First-principles data

Y3Rh9Sn3Si2 [P-62m], neutral Sn-on-Si antisite defect, 34-atom supercell by r2SCAN+D3(BJ) -> N(E) within ~0.4 eV of EF 0.271 states/eV per atom